Calculations on ordered Ni₅Sn₀.₅Ge₀.₅ (No. 12) with r2SCAN meta-GGA yield a mean Sn–neighbor distance (12 nearest neighbors) of 2.567 angstrom and a mean Ge–neighbor distance (12 nearest neighbors) of 2.527 angstrom.
With DFT (PBEsol), we obtain for ordered InSn₀.₇₅Ge₀.₂₅Bi (No. 8) a mean Sn–neighbor distance (12 nearest neighbors) of 3.387 angstrom and a mean Ge–neighbor distance (12 nearest neighbors) of 3.339 angstrom.
With r2SCAN meta-GGA, we obtain for Rh₁₀SnPb (No. 12) a mean Sn–neighbor distance (12 nearest neighbors) of 2.782 angstrom and a mean Pb–neighbor distance (12 nearest neighbors) of 2.798 angstrom.